Computed values

Task: estimate the PBE+D3(BJ) result for Sc$_2$Te$_2$ClI (P3m1, trigonal).
Answer: effective mass of electrons 0.77 m_0

Task: estimate the DFT-PBE result for Li2CaSrH6 (P4/mmm) (remark: doubtful).
Answer: effective mass of electrons 0.45 m_0

Q: What does DFT-r2SCAN give for SiO2 (Ima2) (+2% biaxial strain in the (001) plane)?
A: The effective mass of electrons is 0.60 m_0.
Experimentally, SiO2 (amorphous) has an electron mass of 0.5 m_e (film, tunnelling effective mass, thermally grown thin oxide, Fowler-Nordheim tunnelling).

Task: estimate the PBE+D3(BJ) result for CdZn$_3$O$_4$ (Cm, monoclinic) (-1% strain applied along the [100] axis).
Answer: effective mass of electrons 0.10 m_0

Q: What does DFT-r2SCAN give for Hf$_3$Zr$_3$N$_4$O$_6$ (Cm, monoclinic) (+1% strain applied along the [010] axis) (remark: doubtful)?
A: The effective mass of electrons is 0.99 m_0.

Q: What does DFT-PBEsol give for Hf$_2$Zr$_3$O$_{10}$ (I4/mmm, tetragonal) ((001)-plane biaxial strain: -1%)?
A: The effective mass of electrons is 0.77 m_0.

Q: What does DFT-PBE give for LaY$_5$Ta$_2$O$_{14}$ (C2/m, monoclinic) (remark: doubtful)?
A: The effective mass of electrons is 1.94 m_0.

Q: What does DFT-PBE give for a 2D form of InSe (indium(II) selenide) (remark: doubtful)?
A: The effective mass of electrons is 0.36 m_0.

Q: What does DFT-PBEsol give for WN$_2$ (tungsten dinitride) (Fd$\bar{3}$m, cubic) (+4.5% axial strain along [001] at fixed cross-section)?
A: The effective mass of electrons is 0.13 m_0.

Task: estimate the DFT-PBEsol result for YSc$_4$In$_2$N$_7$ (Cm, monoclinic) (+1.2% strain applied along the [010] axis).
Answer: effective mass of electrons 0.38 m_0

Task: estimate the r2SCAN+D3(BJ) result for AlBNAs (R3m).
Answer: effective mass of electrons 0.35 m_0

Q: What does DFT-PBE give for MgPbZr$_2$O$_6$ (Pmm2, orthorhombic)?
A: The effective mass of electrons is 0.55 m_0.

Task: estimate the optB88-vdW result for LuMgAlC$_2$ (P$\bar{4}$m2, tetragonal).
Answer: effective mass of electrons 0.29 m_0

Q: What does DFT-PBE give for Zn2SnGeO6 (R3) (+0.75% biaxial strain in the (0001) plane)?
A: The effective mass of electrons is 0.18 m_0.

Task: estimate the DFT-PBE result for Sr$_2$TiHfO$_6$ (P4mm, tetragonal).
Answer: effective mass of electrons 0.65 m_0

Q: What does DFT (LDA) give for a 2D form of Cd$_3$ZnI$_8$ (remark: doubtful)?
A: The effective mass of electrons is 0.42 m_0.

Q: What does GLLB-SC give for Zr$_2$S$_3$Se (P3m1, trigonal)?
A: The effective mass of electrons is 0.63 m_0.

Q: What does optB88-vdW give for In4AlN5 (R-3m)?
A: The effective mass of electrons is 0.13 m_0.

Task: estimate the DFT-PBEsol result for Sc$_4$In$_3$YN$_8$ (Pm, monoclinic) (remark: doubtful).
Answer: effective mass of electrons 0.41 m_0

Q: What does GLLB-SC give for BiScSe2Te (R3m)?
A: The effective mass of electrons is 0.91 m_0.

Task: estimate the optB88-vdW result for SrCaTi$_2$O$_6$ (I$\bar{4}$2m, tetragonal) ((001)-plane biaxial strain: -3%) (remark: doubtful).
Answer: effective mass of electrons 0.95 m_0

Q: What does rev-vdW-DF2 give for Sn$_5$Ge$_3$O$_8$ (Cm, monoclinic) (pressure: 1 GPa)?
A: The effective mass of electrons is 0.38 m_0.

Q: What does DFT-r2SCAN give for GeSiO$_4$ (P2$_1$/c, monoclinic) (+1.5% strain applied along the [001] axis)?
A: The effective mass of electrons is 0.38 m_0.

Q: What does DFT-r2SCAN give for Cd$_3$STe$_2$ (Cm, monoclinic)?
A: The effective mass of electrons is 0.10 m_0.